Calculated properties

Formula, Case, Method, Remark, E_des(etch product) [eV]
m-ZrO2(-111) fluorinated to 18.0 F per nm², "reaction Zr(HCOO)3* + F* → Zr vacancy + ZrF(HCOO)3(g) at a top Zr atom (originally bonded to 6 F; already out on the surface, 6.4 Å from its lattice site), restructured surface, 1.33 nm² supercell", r²SCAN+rVV10, "not checked against measurements; includes a rearrangement of the surface; the surface has many rebuilt forms, and lower ones may exist; the surface is metastable, as it has a lower form", 3.80
α-AlF3(01-12) at its sixfold site, "reaction AlH* + 2 F* → Al vacancy + AlHF2(g) at a top Al atom (originally bonded to 6 F), 1.92 nm² cell", ωB97M-V//r²SCAN+rVV10, not checked against measurements, 5.18